Formula; System; Theory; Remark; Weakest principal silicon-29 hyperfine coupling [MHz]; Intermediate-magnitude principal value of the ²⁹Si hyperfine tensor [MHz]; ²⁹Si A-tensor eigenvalue of greatest magnitude [MHz]
β-SiC; zinc on the silicon site (Zn_Si), 3C polytype, charge 0, spin 1, about C3v symmetry, nucleus: Si with 4 C at 1.84 to 1.90 Å, 3.74 Å from the atom with the most spin, mean of 3 alike; HSE06; the isotropic part lacks core polarization; -0.55; -0.72; -2.58